Compound	System	Functional	Remark	Φ (with adsorbate) [eV]
pristine TiN(100)	intact adsorbed O3, θ = 0.86 nm⁻²	r2SCAN on r2SCAN+rVV10 geometries	at best metastable, as a reacted form is lower	3.78
bare Ru(0001) slab	reacted PCl3 (split into P (on Ru) and 3 × Cl (on Ru)), θ = 0.99 nm⁻²	r2SCAN on r2SCAN+rVV10 geometries	other products may be lower	4.99
pristine NiAl(110)	reacted WF6 (split into F5W (on Al and Ni) and F (on Al)), θ = 1.08 nm⁻²	r2SCAN on r2SCAN+rVV10 geometries	other products may be lower	5.22
bare Ir(111)	adsorbed product of the step CoCp(CO)2 → Co(C5H5)(CO)* + CO*, coverage 0.98 per nm²	r2SCAN on r2SCAN+rVV10 geometries	the product may have lower forms	4.84
Mo(110) surface with a 1/2 ML (2×1) oxygen overlayer in threefold sites	intact adsorbed SiH3(NiPr2), θ = 0.89 nm⁻²	r2SCAN on r2SCAN+rVV10 geometries	at best metastable, as a reacted form is lower	4.13
bare RuAl(110)	intact adsorbed MoOCl4, coverage 1.00 per nm²	r2SCAN on r2SCAN+rVV10 geometries	at best metastable, as a reacted form is lower	5.44